Compound & System & Functional & Remark & Result \\
\hline
H-occupied O vacancy in amorphous In-Ga oxide with In:Ga = 1:2 & mean across sites & DFT-r2SCAN & a learned potential made the glass; not checked against measurements & reaction energy per H of filling the vacancy from H2 gas (negative if favourable) (charge 0 when empty and +1 when filled, Fermi level at the conduction band minimum) -0.43 eV; reaction energy per H of filling the vacancy from H2 gas (negative if favourable) (charge +2 when empty and +1 when filled, Fermi level at the conduction band minimum) -0.46 eV \\
hydrogen-occupied oxygen vacancy (one H) in a-In-Sn-Zn-O, metal atomic ratio In:Sn:Zn = 3:1:2 & mean across sites & HISS & a learned potential made the glass; not checked against measurements & reaction energy per H of filling the vacancy from H2 gas (negative if favourable) (charge 0 when empty and +1 when filled, Fermi level at the conduction band minimum) -0.47 eV; reaction energy per H of filling the vacancy from H2 gas (negative if favourable) (charge +2 when empty and +1 when filled, Fermi level at the conduction band minimum) -0.47 eV \\
oxygen vacancy occupied by one hydrogen atom in low-density amorphous InGaZnO$_{4}$ (ρ = 4.75 g/cm³) & mean across sites & DD-PBE0 & a learned potential made the glass; not checked against measurements & reaction energy per H of filling the vacancy from H2 gas (negative if favourable) (charge 0 when empty and +1 when filled, Fermi level at the conduction band minimum) 0.49 eV; reaction energy per H of filling the vacancy from H2 gas (negative if favourable) (charge +2 when empty and +1 when filled, Fermi level at the conduction band minimum) -1.70 eV \\
an O vacancy holding one H in amorphous In-Ga-Zn oxide (In:Ga:Zn = 10:1:1) & mean over 4 sites with 4 In around the site & DFT-HSE06 & a learned potential made the glass; not checked against measurements & reaction energy per H of filling the vacancy from H2 gas (negative if favourable) (charge 0 when empty and +1 when filled, Fermi level at the conduction band minimum) -0.53 eV \\
an O vacancy holding one H in amorphous In-Ga oxide (In:Ga = 3:1) & mean over sites & DFT-HSE06 & a learned potential made the glass; not checked against measurements & reaction energy per H of filling the vacancy from H2 gas (negative if favourable) (charge 0 when empty and +1 when filled, Fermi level at the conduction band minimum) -0.54 eV; reaction energy per H of filling the vacancy from H2 gas (negative if favourable) (charge +2 when empty and +1 when filled, Fermi level at the conduction band minimum) 0.03 eV \\
O vacancy occupied by two H in amorphous In$_{2}$O$_{3}$ & mean across sites & DFT-r2SCAN & a learned potential made the glass; not checked against measurements & reaction energy per H of filling the vacancy from H2 gas (negative if favourable) (charge 0 when empty and 0 when filled, Fermi level at the conduction band minimum) 0.45 eV; reaction energy per H of filling the vacancy from H2 gas (negative if favourable) (charge +2 when empty and 0 when filled, Fermi level at the conduction band minimum) 1.12 eV \\
hydrogen-occupied oxygen vacancy (one H) in a-In-Ga-Zn-O, metal atomic ratio In:Ga:Zn = 2:1:1 & N = 5 sites, environment 3 In + 1 Zn, mean & DFT-HSE06 & a learned potential made the glass; not checked against measurements & reaction energy per H of filling the vacancy from H2 gas (negative if favourable) (charge 0 when empty and +1 when filled, Fermi level at the conduction band minimum) -0.33 eV; reaction energy per H of filling the vacancy from H2 gas (negative if favourable) (charge +2 when empty and +1 when filled, Fermi level at the conduction band minimum) -0.37 eV \\
an O vacancy holding two H in amorphous In-Ga-Zn oxide (In:Ga:Zn = 1:3:6) & mean over sites & HSE06 (relaxed in HSE06) & a learned potential made the glass; not checked against measurements & reaction energy per H of filling the vacancy from H2 gas (negative if favourable) (charge 0 when empty and 0 when filled, Fermi level at the conduction band minimum) 0.06 eV; reaction energy per H of filling the vacancy from H2 gas (negative if favourable) (charge +2 when empty and 0 when filled, Fermi level at the conduction band minimum) -0.20 eV \\
V_O filled by two H in amorphous Ga-Zn-O, Ga:Zn = 1:2 & mean across sites & HSE06 (relaxed in HSE06) & a learned potential made the glass; not checked against measurements & reaction energy per H of filling the vacancy from H2 gas (negative if favourable) (charge 0 when empty and 0 when filled, Fermi level at the conduction band minimum) 0.01 eV; reaction energy per H of filling the vacancy from H2 gas (negative if favourable) (charge +2 when empty and 0 when filled, Fermi level at the conduction band minimum) -0.45 eV \\
H-occupied O vacancy in amorphous In-Zn oxide with In:Zn = 1:5 & mean across sites & DFT-r2SCAN & a learned potential made the glass; not checked against measurements & reaction energy per H of filling the vacancy from H2 gas (negative if favourable) (charge 0 when empty and +1 when filled, Fermi level at the conduction band minimum) -0.91 eV; reaction energy per H of filling the vacancy from H2 gas (negative if favourable) (charge +2 when empty and +1 when filled, Fermi level at the conduction band minimum) -0.27 eV \\
an O vacancy holding one H in amorphous Ga2O3 & mean over sites & HSE06 (relaxed in HSE06) & a learned potential made the glass; not checked against measurements & reaction energy per H of filling the vacancy from H2 gas (negative if favourable) (charge 0 when empty and +1 when filled, Fermi level at the conduction band minimum) 0.28 eV; reaction energy per H of filling the vacancy from H2 gas (negative if favourable) (charge +2 when empty and +1 when filled, Fermi level at the conduction band minimum) -1.29 eV \\
an O vacancy holding two H in amorphous In-Zn oxide (In:Zn = 5:1) & mean over sites & DFT-r2SCAN & a learned potential made the glass; not checked against measurements & reaction energy per H of filling the vacancy from H2 gas (negative if favourable) (charge +2 when empty and 0 when filled, Fermi level at the conduction band minimum) 0.79 eV; reaction energy per H of filling the vacancy from H2 gas (negative if favourable) (charge 0 when empty and 0 when filled, Fermi level at the conduction band minimum) 0.01 eV \\
an O vacancy holding two H in amorphous In-Ga-Zn oxide (In:Ga:Zn = 5:1:6) & mean over sites & DFT-HSE06 & a learned potential made the glass; not checked against measurements & reaction energy per H of filling the vacancy from H2 gas (negative if favourable) (charge 0 when empty and 0 when filled, Fermi level at the conduction band minimum) 0.24 eV; reaction energy per H of filling the vacancy from H2 gas (negative if favourable) (charge +2 when empty and 0 when filled, Fermi level at the conduction band minimum) 0.37 eV \\
V_O filled by two H in amorphous Ga-Zn-O, Ga:Zn = 1:1 & mean across sites & DFT-HSE06 & a learned potential made the glass; not checked against measurements & reaction energy per H of filling the vacancy from H2 gas (negative if favourable) (charge 0 when empty and 0 when filled, Fermi level at the conduction band minimum) 0.10 eV; reaction energy per H of filling the vacancy from H2 gas (negative if favourable) (charge +2 when empty and 0 when filled, Fermi level at the conduction band minimum) -0.55 eV \\
hydrogen-occupied oxygen vacancy (one H) in a-In-Ga-Zn-O, metal atomic ratio In:Ga:Zn = 1:1:2 & N = 3 sites, environment 2 In + 2 Zn, mean & DFT-HSE06 & a learned potential made the glass; not checked against measurements & reaction energy per H of filling the vacancy from H2 gas (negative if favourable) (charge 0 when empty and +1 when filled, Fermi level at the conduction band minimum) -0.03 eV; reaction energy per H of filling the vacancy from H2 gas (negative if favourable) (charge +2 when empty and +1 when filled, Fermi level at the conduction band minimum) -1.05 eV \\
an O vacancy holding one H in amorphous In-Ga-Zn oxide (In:Ga:Zn = 4:1:1) & mean over sites & DFT-r2SCAN & a learned potential made the glass; not checked against measurements & reaction energy per H of filling the vacancy from H2 gas (negative if favourable) (charge 0 when empty and +1 when filled, Fermi level at the conduction band minimum) -0.82 eV; reaction energy per H of filling the vacancy from H2 gas (negative if favourable) (charge +2 when empty and +1 when filled, Fermi level at the conduction band minimum) 0.24 eV \\